Within PBEsol on r2SCAN geometries, Re on Pt's site at the top of the slip by 1/6[11-2] on (111) in Pt (Fm-3m) (remark: not checked against measurements; the reference site may not be converged) is found to have an E<sub>seg</sub> at the site nearest the fault plane, negative for binding of -0.020 eV and a segregation energy at the lowest-energy site near the fault (negative = bound) of -0.042 eV.

the gas-phase abstraction pathway from SiCl(CH<sub>3</sub>)<sub>3</sub> + SiCl<sub>3</sub> to Si(CH<sub>3</sub>)<sub>3</sub> + SiCl<sub>4</sub> was studied in PW6B95-D3(BJ)//ωB97X-D3(BJ) (remark: the same calculation in ωB97M-V missed its lab check on activation energies), where its enthalpic barrier at 298 K from infinitely separated reactants along the doublet reaction path equals 78.6 kJ mol⁻¹.

Y- and F-doped o-Hf<sub>0.5</sub>Zr<sub>0.5</sub>O<sub>2</sub> (Pca2₁), Y on 12.5% of cation sites and F on 6.25% of anion sites (stress-free, one quasi-random Hf14Zr14Y4O60F4 cell, single domain, axis 1 the long one and 3 along the polarization as counted from fluorite) was studied in HSE06 (remark: not checked against measurements), where its piezoelectric charge constant d33 equals -1.5 pm/V, its piezoelectric charge constant d31 equals -4.1 pm/V, its piezoelectric charge constant d32 equals -1.6 pm/V, its piezoelectric charge constant d15 equals -3.8 pm/V, its piezoelectric charge constant d24 equals 6.1 pm/V and its clamped-film piezoelectric coefficient d33,f along c equals -3.10 pm/V.

the reaction SiH3CH3* → CH3* + SiH3* on Si-terminated PtSi(011) (axes b < a < c) precovered with 4.4 PF3 per nm² (1.58 nm² cell) was studied in optB88-vdW//rev-vdW-DF2 (remark: the same calculation in rev-vdW-DF2 missed its lab check on clean surfaces' barriers; the layer rearranges into a lower form than its reference; an adsorbed state may be short-lived; counts from the reactant's rearranged layer; the search may have missed a lower arrangement of the layer), where its reverse barrier referenced to the products adsorbed separately equals 2.39 eV.

an isolated Cr adatom on the bare RuAl(110) surface was studied in RPBE (remark: the same calculation in r2SCAN+rVV10 missed its lab check on metal adatoms), where its adatom adsorption energy E<sub>ads</sub> (gas-phase atom as zero, negative if bound) equals -2.748 eV.

Within PW6B95-D3(BJ)//ωB97X-D3(BJ), the reactant complex of the gas-phase oxidative addition TaHCp2 + N2H4 → TaH(NH2)2Cp2 (triplet) (remark: not checked against measurements; strong spin-orbit coupling is left out) is found to have a ΔH(298 K) relative to separated reactants of -20.3 kJ mol⁻¹.

A C atom (in C2H5; bonded to 3 H and C; one of 2 alike) of the adsorbed product of the step ZnEt* → Zn* + Et* (earlier: ZnEt2 dissociates at its bond to Et) on p(2×2) asymmetric-dimer reconstruction of clean Ge(100) (coverage 0.78 per nm²) was studied in r2SCAN+rVV10 (remark: the product may have lower forms), where its C-H bond distance equals 1.09 Å, its C-C bond distance equals 1.52 Å and its vertical offset Δz from the highest non-H atom of the pre-adsorption surface equals 1.4 Å.

Interstitial H (charge -1; with two electrons trapped on metals) in amorphous phase of In-Ga-Zn-O with 4:1:1 cation stoichiometry was studied in r2SCAN (remark: not checked against measurements; a learned potential made the glass; without the cell's charged background, about 0.2 eV higher per unit of positive charge; with the core hole its sign may differ; some sites may ionize in a larger cell; some sites aren't minima in HSE06; most sites include a lasting rearrangement of the glass; most sites are probably less stable than at charge +1), where its initial-state O 1s binding energy shift (averaged over non-hydroxyl O within 4 Å of the defect, relative to the same atoms in the defect-free structure, mean of 30 sites) equals -0.02 eV, its initial-state O 1s BE shift (avg. over non-OH O within 4 Å of the defect vs. same atoms without it, min. of 30 sites) equals -0.20 eV and its initial-state ΔE<sub>B</sub>(O 1s) (mean for non-hydroxyl O within 4 Å of the defect, referenced to the same atoms in the defect-free cell, highest of 30 sites) equals 0.13 eV.